HSE06 gives Ba2RuH6 [Fm-3m] a calculated least direct gap of 3.43 eV.

r²SCAN predicts that Na2BiSbSe4 [Cm] has an electronic permittivity of 9.32, a lowest optical vibration at Γ of -15 cm⁻¹ and a highest vibration at Γ, with the longitudinal shift of 212 cm⁻¹.

PBEsol gives a (10-12) slab of Y2InZrN2 [P63/mmc] a work function of 3.04 eV.

r2SCAN+U+rVV10 gives vacancy-ordered double perovskite K2TiCl6 a calculated least direct gap of 2.51 eV.

rev-vdW-DF2 gives NaHfS2 [P63/mmc] (remark: the magnetic order is undecided) a net moment of 0.03 μB/atom.

r²SCAN predicts that Cd2TeO5 [C2/c] has a shear modulus of 37 GPa and a Young's modulus of 101 GPa.

r²SCAN gives MnP-type IrSi [Pnma] a calculated band gap of 0.00 eV.

HSE06, on the structure from HSEsol, of the electrons alone, at long wavelengths predicts that La2Ti4O11 [P21] has a refractive index in HSE06 of 2.346 and a birefringence in HSE06 of 0.118.

r²SCAN predicts that ZnGa2SiAs4 [I-4] has a net moment of 0.00 μB/atom.

r²SCAN gives AgScV2Te4 [R3m] an energy of formation of -0.72 eV/atom.

PBEsol gives FePd3 [I4/mmm] a phonon-limited resistivity at 300 K along the best direction of 5.09 μΩ cm, a mean spin polarisation of a current that phonons alone scatter of 77 %, a size of the mean spin polarisation of a current that phonons alone scatter of 77 % and a largest spin polarisation along any direction of a current that phonons alone scatter of 80 %.

HSE06 predicts that Cu4TiTeSe3 [R3m] has an energy of formation of -0.59 eV/atom.